Calculations on an O atom (bonded to 2 Ga and 1 Zn; 3.12 Å from the defect) at an O vacancy (charge 0; the missing O was bonded to 3 In and 1 Zn; nearest metals Zn at 1.7 Å, In at 1.8 Å, In at 2.6 Å, In at 3.1 Å and In at 3.3 Å) in amorphous InGaZnO$_{4}$ generated with a cooling rate of 3 K/ps with r²SCAN (remark: such values missed their lab check; a learned potential made the glass) yield an electric quadrupole coupling constant C_Q of the O-17 nucleus of 2.98 MHz and an asymmetry η$_{Q}$ of the quadrupole coupling tensor of 0.49.